Computed values

[WC] sodium calcium aluminum selenide NaCa2AlSe4 [I-42m, tetragonal] (remark: doubtful: it includes the strain energy of another functional's geometry): formation energy = -1.4 eV per atom